DFT results

Compound	Space group	Theory	Remark	Highest phonon wavenumber at q = 0 (without LO–TO splitting) [1/cm]
tetragonal Y2PdCu3Ga4	P-4m2	GGA-PBEsol	without LO-TO splitting	258
Mn4Fe3Ni	I4/mmm	MACE-MPA-0 (machine-learned potential)	without LO-TO splitting	251